r2SCAN+rVV10 predicts that a surface O atom (bonded to 3 Hf, and to Hf of the adsorbate; 1.2 Å below the adsorbate-free surface's top heavy atom) beside reacted HfCl4 (split into Cl3Hf (on Hf and O) and Cl (on Hf)) on surface-hydroxylated m-HfO2(-111) (2.3 OH_t and 2.3 OH_br per nm²) (coverage 0.76 per nm²) (remark: other products may be lower) has a minimum O–Hf bond length of 2.16 Å, a longest O–Hf bond length of 2.43 Å and a surface–adsorbate O–Hf bond length of 2.21 Å.